[HSE06] Sc₃AsSeS in Imm2: electronic density of states near the Fermi level (within about 0.2 eV) = 0.361 states/eV per atom